Q: What does r2SCAN+rVV10 give for an In monomer on W(100) (remark: the program warned about an electronic state; the slab's magnetism may be an artefact)?
A: The shortest distance to an W atom at the transition state of the lowest-barrier hop is 2.78 Å, the h$_{TS}$ of the easiest hop (zero at the clean surface's outermost atom) is 2.10 Å, the net Bader charge at the saddle point of the lowest-energy hopping path is 0.02 e and the absolute Hirshfeld spin moment of the adatom at the saddle point of the easiest hop is 0.01 μ_B.